Simulation summary

When AlMe2(OiPr) adsorbed on bare β-Ga2O3(010) (coverage 0.73 per nm², intact) is calculated with r2SCAN+rVV10 (remark: the surface is metastable, as it has a lower form; at best metastable, as a reacted form is lower in r2SCAN+rVV10), the shortest adsorbate–surface C–Ga distance is 2.07 Å, the shortest adsorbate–surface Al–O distance is 1.78 Å, the shortest adsorbate–surface O–Ga distance is 1.89 Å, the largest change in Al-C bond length on adsorption is 0.322 Å, the largest change in Al-O bond length on adsorption is 0.292 Å and the largest change in C-O bond length on adsorption is 0.030 Å.